Computed values

formula	space group	system	method	remark	result
Y2Zr2O7 pyrochlore	-	+3.6% strain along [001], no Poisson relaxation	GGA-PBEsol	-	computed band-gap energy 2.76 eV
Co3PdMn2	Amm2, #38	-	GGA-PBEsol	doubtful	DOS near E_F (about ±0.2 eV) 1.247 states/eV per atom; spin polarisation near the Fermi level -17.06 %; maximum local spin moment 1.757 Bohr magnetons
EuAuP	I-4m2, #119	-	AM05+U+SOC	-	DOS near E_F (about ±0.2 eV) 0.273 states/eV per atom; maximum local spin moment 6.720 Bohr magnetons; maximum absolute local orbital moment 0.044 Bohr magnetons
Ta2Rh2GaAl	P-6m2, #187	-	GGA-PBEsol	-	mean atomic volume 14.9 Å³/atom